potassium thallium bromide K6TlBr8 in P-31m | r2SCAN+rVV10 | m_e* (DOS) 11 mₑ | effective density of states at the conduction band edge at room temperature 9.5e+20 per cm³ | gap to the next-higher conduction band in the same spin channel 3.66 eV | m_h 37 mₑ | density-of-states mass m_d* for holes 14 mₑ | effective DOS N_v (T = 300 K) 1.3e+21 per cm³
Zr3SeCl7 in P3m1 | r2SCAN+rVV10 | m_e* (DOS) 6.2 mₑ | effective density of states at the conduction band edge at room temperature 3.9e+20 per cm³ | gap to the next-higher conduction band in the same spin channel 0.19 eV | m_h 8.5 mₑ | density-of-states mass m_d* for holes 8.7 mₑ | effective DOS N_v (T = 300 K) 6.5e+20 per cm³
Cs2PSe5 in P-1 | r2SCAN+rVV10 | m_e* (DOS) 1.8 mₑ | effective density of states at the conduction band edge at room temperature 6.1e+19 per cm³ | energy separation between the two lowest conduction bands 0.40 eV | m_h 2.4 mₑ | density-of-states mass m_d* for holes 3.8 mₑ | effective DOS N_v (T = 300 K) 1.9e+20 per cm³
K2NaVF6 in R-3m | r2SCAN+U | m_e* (DOS) 10 mₑ | effective density of states at the conduction band edge at room temperature 8.2e+20 per cm³ | gap to the next-higher conduction band in the same spin channel 2.15 eV | energy distance to the bottom of the conduction band of opposite spin 1.24 eV | m_h 23 mₑ | density-of-states mass m_d* for holes 15 mₑ
ordered Rb0.75Li0.25Pb in Cmcm | r2SCAN | m_e* (DOS) 0.49 mₑ | effective density of states at the conduction band edge at room temperature 8.7e+18 per cm³ | energy separation between the two lowest conduction bands 0.05 eV | m_h 0.28 mₑ | density-of-states mass m_d* for holes 1.0 mₑ | effective DOS N_v (T = 300 K) 2.7e+19 per cm³
Co6OF11 in Cm | r2SCAN+U | m_e* (DOS) 13 mₑ | effective density of states at the conduction band edge at room temperature 1.2e+21 per cm³ | gap to the next-higher conduction band in the same spin channel 0.19 eV | energy distance to the bottom of the conduction band of opposite spin 2.08 eV | m_h 31 mₑ | density-of-states mass m_d* for holes 14 mₑ
K2CuFe(CN)6 in C2/m | r2SCAN | m_e* (DOS) 9.4 mₑ | effective density of states at the conduction band edge at room temperature 7.3e+20 per cm³ | gap to the next-higher conduction band in the same spin channel 3.40 eV | energy distance to the bottom of the conduction band of opposite spin 3.36 eV | m_h 4.4 mₑ | density-of-states mass m_d* for holes 4.5 mₑ
thallium neodymium dysprosium sulfide Tl3Nd2DyS6 in C2/m | r2SCAN+rVV10 | m_e* (DOS) 3.6 mₑ | effective density of states at the conduction band edge at room temperature 1.7e+20 per cm³ | energy separation between the two lowest conduction bands 0.15 eV | m_h 0.36 mₑ | density-of-states mass m_d* for holes 0.38 mₑ | effective DOS N_v (T = 300 K) 5.9e+18 per cm³
Na3Pu3TeS8 in R-3m | r2SCAN | m_e* (DOS) 19 mₑ | effective density of states at the conduction band edge at room temperature 2.1e+21 per cm³ | gap to the next-higher conduction band in the same spin channel 0.00 eV | energy distance to the bottom of the conduction band of opposite spin 0.27 eV | density-of-states mass m_d* for holes 20 mₑ | effective DOS N_v (T = 300 K) 2.3e+21 per cm³
C14H21NO3 in P21 | r2SCAN+rVV10 | m_e* (DOS) 8.3 mₑ | effective density of states at the conduction band edge at room temperature 6e+20 per cm³ | energy separation between the two lowest conduction bands 0.15 eV | m_h 15 mₑ | density-of-states mass m_d* for holes 8.6 mₑ | effective DOS N_v (T = 300 K) 6.4e+20 per cm³
Al5C3N in P63mc | r2SCAN | m_e* (DOS) 0.89 mₑ | effective density of states at the conduction band edge at room temperature 2.1e+19 per cm³ | energy separation between the two lowest conduction bands 0.00 eV | m_h 2.1 mₑ | density-of-states mass m_d* for holes 5.0 mₑ | effective DOS N_v (T = 300 K) 2.8e+20 per cm³
silver copper tantalum sulfide Ag2CuTaS4 in Pmn21 | r2SCAN | m_e* (DOS) 2.1 mₑ | effective density of states at the conduction band edge at room temperature 7.7e+19 per cm³ | energy separation between the two lowest conduction bands 0.00 eV | m_h 1.4 mₑ | density-of-states mass m_d* for holes 1.4 mₑ | effective DOS N_v (T = 300 K) 4e+19 per cm³